| compound | case | functional | remark | vertical level above valence band of amorphous InGaZnO4 (charge +3 to +4) [eV] | relaxation energy after the vertical transition (charge +3 to +4) [eV] | mass-weighted displacement ΔQ between the charge states (+4/+3) [amu^½ Å] |
|---|---|---|---|---|---|---|
| N on O's site near the interface of amorphous SiO2 on amorphous InGaZnO4 | 0.8 Å into the amorphous InGaZnO4 from interface 1, at a site bonded to 1 Ga + 1 In + 1 Si | DFT-HSE06 | one site in one model; a metastable level; the glass itself may hold the carrier; includes a wider rearrangement of the stack; not converged with the cell's size; an unsure charge correction; this method missed its lab check; includes rebonding | 0.30 | 1.69 | 25.5 |